crystal	symmetry	case	functional	atomic volume [Å^3/atom]
Sc3Cu2Zn	P4/mmm	-1% uniaxial strain along [110]	HSE	17.8